According to DFT-PBE, GaIn₂Sb₃ (I-4m2, #119) has a lowest optical phonon at the zone centre (negative if imaginary) of 37.58 cm⁻¹.
According to DFT (LDA), ordered Mg₀.₅Zn₀.₅O (P-4m2, #115) has a lowest optical phonon at the zone centre (negative if imaginary) of 184.8 cm⁻¹, a mean electronic relative permittivity of 3.709, a long-wavelength refractive index (mean over directions) of 1.926 and a birefringence (extraordinary less ordinary index) of -0.029.
According to MACE-MPA-0 (machine-learned potential), ordered Ta₀.₂₅Nb₀.₇₅C (Pmm2, #25) has a lowest optical phonon at the zone centre (negative if imaginary) of 78.08 cm⁻¹.
According to GFN1-xTB (tight binding), zinc-blende InAs (F-43m) (-3% biaxial strain in the (001) plane, other dimensions held) has a lowest optical phonon at the zone centre (negative if imaginary) of 254.4 cm⁻¹.
According to DFT-PBE, NaCl-type indium(II) telluride (-1% strain applied along the [001] axis) has a lowest optical phonon at the zone centre (negative if imaginary) of 74.32 cm⁻¹.
According to DFT-PBEsol, ordered Ga₀.₅Al₀.₅P (P3m1, #156) has a lowest optical phonon at the zone centre (negative if imaginary) of 68.04 cm⁻¹.
According to MEAM (force field), Co₆FeMn (P4/mmm, #123) has a lowest optical phonon at the zone centre (negative if imaginary) of 136.2 cm⁻¹.
According to DFT-PBE, indium(II) selenide (I4/mcm, #140) has a lowest optical phonon at the zone centre (negative if imaginary) of -35.60 cm⁻¹.
At the PET-OMAD-S+D3(BJ) (machine-learned potential) level, SbScSe₂Te (R3m, #160) shows a lowest optical phonon at the zone centre (negative if imaginary) of 55.82 cm⁻¹.
According to PET-OMat-S (machine-learned potential), Sn₆CuAu₅ (P-3m1, #164) has a lowest optical phonon at the zone centre (negative if imaginary) of 26.36 cm⁻¹.
According to PET-OMAD-S (machine-learned potential), PbSi₃CGe₃ (Pmm2, #25) has a lowest optical phonon at the zone centre (negative if imaginary) of 71.49 cm⁻¹.
According to PBEsol+D3(BJ)-ATM, AlGaIn₂Se₆ (P-6m2, #187) has a lowest optical phonon at the zone centre (negative if imaginary) of -119.7 cm⁻¹.